[PBE0-D3(BJ)//ωB97X-D3(BJ)] loss of O⁻ from CrOF₃ on gas-phase electron attachment to leave neutral CrF₃ (remark: not checked against measurements): thermochemical reaction threshold ΔE(0 K) = 2.11 eV
[ωB97M-V//ωB97X-D3(BJ)] gas-phase dissociative electron attachment e⁻ + c-C4F7 → c-C4F6 + F⁻, parent molecule: heptafluorocyclobutyl radical (remark: not checked against measurements): thermochemical reaction threshold ΔE(0 K) = -1.04 eV
[PBE0-D3(BJ)//ωB97X-D3(BJ)] gas-phase dipolar dissociation e⁻ + W(CF₃)F₅ → WF₅⁻ + CF₃⁺ + e⁻ (remark: not checked against measurements): thermochemical reaction threshold ΔE(0 K) = 8.52 eV
[ωB97M-V//ωB97X-D3(BJ)] gas-phase reaction e + TaFCl₃ → TaFCl₂ + Cl⁺ + 2e (remark: not checked against measurements; a ground state's spin is unsure; spin-contaminated): thermochemical reaction threshold ΔE(0 K) = 17.18 eV